Simulation summary

MS2 predicts that neutral Ga_i in Al2GaInO6 in R3 (40-atom supercell, referenced to the pure elements) (remark: doubtful: it includes the strain energy of another functional's geometry) has an E_f of 6.73 eV.
MACE-MPA-0 (machine-learned potential) predicts that neutral Li_i in Al2ZnO4 spinel (28-atom supercell, referenced to the pure elements) (remark: doubtful) has an E_f of 0.84 eV.
PBE+D3(BJ) gives neutral Se_S (site 6 of 7) in Mo2W2S7Se in Pm (24-atom supercell, referenced to the pure elements) an E_f of 0.56 eV.
SevenNet-l3i5+D3(BJ) (machine-learned potential) predicts that neutral V_O (next to 1 Al and 1 Nb) in NbAlPb2O6 in P4/mmm (30-atom supercell, referenced to the pure elements) has an E_f of 4.66 eV.
PBEsol gives neutral V_Hf in a sheet of ZrHf2S4Te2 (36-atom supercell, referenced to the pure elements) an E_f of 5.85 eV.
r2SCAN gives neutral Si_C (site 6 of 6) in PbSiC2 in P3m1 (36-atom supercell, referenced to the pure elements) (remark: doubtful: it includes the strain energy of another functional's geometry) an E_f of 1.49 eV.
r2SCAN predicts that neutral O_i in SnPb4S2Se3 in C2/m (30-atom supercell, referenced to the pure elements) has an E_f of -0.42 eV.
PBE+D3 gives neutral V_K in KCsBr2 in R-3m (28-atom supercell, referenced to the pure elements) an E_f of 5.56 eV.
MS2 gives neutral S_N in MnNa4N2S in P4/mmm (32-atom supercell, referenced to the pure elements) (remark: doubtful: it includes the strain energy of another functional's geometry) an E_f of -0.96 eV.
LAK predicts that a neutral Te-on-Se antisite in HgZnSeTe in R3m (28-atom cell, from the pure elements) (remark: doubtful: it includes the strain energy of another functional's geometry) has an E_f of 0.63 eV.
PBE predicts that neutral In_As (next to 2 Ga and 2 In) in GaIn2AsSb2 in Pm (24-atom supercell, referenced to the pure elements) (remark: doubtful) has an E_f of 1.28 eV.
SevenNet-0 (machine-learned potential) gives a neutral Si-on-Mg antisite in MgZnSiO4 in Imma (28-atom cell, from the pure elements) an E_f of 4.10 eV.